Ru(0001)-(2×2) with 0.25 ML of O in hcp sites, C atom (bonded to 3 H and O; one of 4 alike) of intact adsorbed Hf(OMe)4, coverage 0.99 per nm² by r²SCAN ΔSCF on r²SCAN+rVV10 geometries (remark: not checked against measurements) → core-level C 1s binding-energy shift (relative to C bonded to 3 H and O in gaseous Hf(OMe)4, after adding the adsorbate-free surface's work function) -0.93 eV, initial-state part of the C 1s shift (relative to C bonded to 3 H and O in gaseous Hf(OMe)4, after adding the adsorbate-free surface's work function) 0.84 eV, final-state (screening) part of the C 1s shift (relative to C bonded to 3 H and O in gaseous Hf(OMe)4, after adding the adsorbate-free surface's work function) -1.77 eV
alpha-quartz silica (P3<sub>2</sub>21), Va<sub>O</sub>-C<sub>Si</sub>, charge -2, atom: C with 2 O at 1.42 to 1.45 Å and 1 Si at 1.82 Å, part of the defect by HSE06 ΔSCF on r²SCAN geometries (remark: such values missed their lab check) → C 1s core-level shift with respect to C_Si in the 0 charge state -9.03 eV
fluorinated m-HfO<sub>2</sub>(-111) at a coverage of 18.3 F atoms nm⁻², C atom (bonded to 3 H and O) of intact adsorbed MeOH, coverage 0.76 per nm² by PBEsol ΔSCF on r²SCAN+rVV10 geometries (remark: not checked against measurements; the surface is metastable, as it has a lower form; a bond of the surface opens) → C 1s XPS chemical shift from C bound to 3 H and one O in gaseous methanol 0.37 eV
Mo(110), with half a layer of O in threefold hollows (2×1), C atom (bonded to 2 H, C and Ru) of intact adsorbed RuCpEt(CO)2, coverage 0.89 per nm² by r²SCAN ΔSCF on r²SCAN+rVV10 geometries (remark: not checked against measurements) → core-level C 1s binding-energy shift (relative to C bonded to 2 H, C and Ru in gaseous RuCpEt(CO)2, after adding the adsorbate-free surface's work function) -1.08 eV, initial-state part of the C 1s shift (relative to C bonded to 2 H, C and Ru in gaseous RuCpEt(CO)2, after adding the adsorbate-free surface's work function) 0.96 eV, final-state (screening) part of the C 1s shift (relative to C bonded to 2 H, C and Ru in gaseous RuCpEt(CO)2, after adding the adsorbate-free surface's work function) -2.04 eV